At the PBE level, high-pressure cubic palladium(II) fluoride(001) surface (5.3 Å film) (remark: doubtful: the cells may differ in a second way, such as a distortion that only some of them made, so their differences needn't come from the stated change) shows a calculated E_gap of 0.43 eV.

According to LDA, a 2D form of ordered W0.5Mo0.5Te2 has a calculated E_gap of 1.04 eV.

At the HSE06@PBE level, Mg2CdO3(010) surface (#71) (6.7 Å film) shows a calculated E_gap of 3.35 eV.

According to HSE06@PBE, the (010) surface of In2AlPAs2 (Cm) (4.2 Å film) has a calculated E_gap of 2.46 eV.

According to LDA, a 2D form of SnZnSe2 (#160) (1 layer) has a calculated E_gap of 1.19 eV.

At the revTPSS level, lead telluride (#194) (remark: doubtful: the gap is so narrow that the bands may be crossed or inverted) shows a calculated E_gap of 0.11 eV. When PbTe (Fm-3m) is measured, the band gap is 0.31 eV (direct).

According to HSE06, the (11-20) surface of HgZnTe2 (R3m) (4.4 Å film) has a calculated E_gap of 2.48 eV.

At the TPSS level, β-pentalithium aluminate(010) surface (9.6 Å film) shows a calculated E_gap of 3.38 eV.